First-principles data

1. cubic Au12Ge (space group Im-3, No. 204): r2SCAN C_abs/V of a small sphere in water (400–700 nm) 21 μm²/μm³, C_abs/V of a small sphere in water (700–1350 nm) 3.3 μm²/μm³
2. tetragonal Al5CoCr (space group P4/mmm, No. 123): r2SCAN C_abs/V of a small sphere in water (400–700 nm) 13 μm²/μm³, C_abs/V of a small sphere in water (700–1350 nm) 6.0 μm²/μm³